DFT results

| crystal | case | functional | remark | log10 of the rate constant in cm³ molecule⁻¹ s⁻¹ (100 °C, high-pressure limit) | log10 of the rate constant in cm³ molecule⁻¹ s⁻¹ (200 °C, high-pressure limit) | log10 of the rate constant in cm³ molecule⁻¹ s⁻¹ (300 °C, high-pressure limit) | log10 of the rate constant in cm³ molecule⁻¹ s⁻¹ (400 °C, high-pressure limit) |
|---|---|---|---|---|---|---|---|
| homogeneous gas reaction in which HfI$_4$ and SiH$_2$Cl$_2$ swap ligands to yield HfClI$_3$ and SiH$_2$ClI | - | transition-state theory with Eckart tunneling on r2SCAN-D4//ωB97X-D3(BJ) | not checked against measurements | -26.3 | -23.8 | -22.2 | -21.0 |
| the gas-phase insertion SiHCl3 + SiF2 → SiHF2SiCl3 | - | transition-state theory with Eckart tunneling on r2SCAN-D4//ωB97X-D3(BJ) | the same calculation in ωB97M-V missed its lab check on rates; may be far slower at low pressure | -27.2 | -24.5 | -22.7 | -21.4 |
| the gas-phase addition OsO4 + H2 → OsH(O)3(OH) | - | transition-state theory with Eckart tunneling on PW6B95-D3(BJ)//ωB97X-D3(BJ) | not checked against measurements; may be far slower at low pressure | -41.0 | -35.6 | -31.6 | -28.6 |
| homogeneous gas reaction in which TiF$_4$ and Al(C$_2$H$_5$)$_3$ swap ligands to yield Ti(C$_2$H$_5$)F$_3$ and Al(C$_2$H$_5$)$_2$F | - | transition-state theory with Eckart tunneling on ωB97M-V//ωB97X-D3(BJ) | not checked against measurements; overstated, as the saddle lies below the reactants | -9.5 | -9.6 | -10.2 | -10.7 |
| gas-phase reaction between SiHCl$_3$ and CH$_3$ yielding SiHCl$_2$ and CH$_3$Cl by abstraction | - | transition-state theory with Eckart tunneling on PBE0-D3(BJ)//ωB97X-D3(BJ) | - | -28.5 | -25.1 | -22.8 | -21.2 |
| homogeneous gas reaction in which GeH$_4$ and SiH$_2$Cl$_2$ swap ligands to yield GeH$_3$Cl and SiH$_3$Cl | - | transition-state theory with Eckart tunneling on CCSD(T)//ωB97X-D3(BJ) | not checked against measurements; its basis overbinds saddles with such heavy atoms, so the barrier is probably too low | -40.5 | -34.6 | -30.7 | -27.9 |
| vapor-phase conversion of PtCl2(CO)2 into Pt(SiH2Cl)Cl3(CO)2 via SiH2Cl2 oxidative addition | - | transition-state theory with Eckart tunneling on r2SCAN-D4//ωB97X-D3(BJ) | the same calculation in ωB97M-V missed its lab check on rates; part of the path wasn't followed, so the barrier may be higher; may be far slower at low pressure | -40.2 | -34.9 | -31.4 | -28.9 |
| the gas-phase reaction SiCl(CH3)3 + Si(OH)(NH2)3 → Si(CH3)3(OSi(NH2)3) + HCl | second reactant: a molecular model of a silanol on nitride; surface modeled: silicon nitride | transition-state theory with Eckart tunneling on r2SCAN-D4//ωB97X-D3(BJ) | not checked against measurements | -28.7 | -26.0 | -24.2 | -23.0 |
| gas-phase reaction HfCl4 + cyclo[NHSiH2NHSiH2] → Hf(NHSiH2NHSiH2Cl)Cl3 | second reactant: a molecular model of a silazane ring of two Si; surface modeled: silicon nitride | transition-state theory with Eckart tunneling on PW6B95-D3(BJ)//ωB97X-D3(BJ) | not checked against measurements; a structure keeps a stray imaginary mode; overstated, as the saddle lies below the reactants | -12.2 | -12.8 | -13.1 | -13.4 |
| homogeneous gas reaction in which MoBr$_4$ and SiH$_2$Cl$_2$ swap ligands to yield MoBr$_3$Cl and SiH$_2$BrCl | - | transition-state theory with Eckart tunneling on r2SCAN-D4//ωB97X-D3(BJ) | not checked against measurements | -26.3 | -23.7 | -22.1 | -20.9 |
| gas-phase reaction MoO2Br2 + cyclo[OSiH2OSiH2OSiH2] → MoO2(OSiH2OSiH2OSiH2Br)Br | second reactant: a molecular model of a siloxane ring of three Si; surface modeled: silica | transition-state theory with Eckart tunneling on PW6B95-D3(BJ)//ωB97X-D3(BJ) | not checked against measurements | -27.4 | -24.8 | -23.1 | -21.8 |
| gas-phase reaction Si(CH3)3(OCH3) + Si(NH2)4 → Si(CH3)3(NH2) + Si(NH2)3(OCH3) | second reactant: a molecular model of an amino group; surface modeled: silicon nitride | transition-state theory with Eckart tunneling on PBE0-D3(BJ)//ωB97X-D3(BJ) | not checked against measurements; part of the path wasn't followed, so the barrier may be higher | -28.4 | -25.9 | -24.3 | -23.1 |